Computed values

## CsKCdPb [Ama2]
B1WC results
theoretical direct gap Eg,dir: 1.125 eV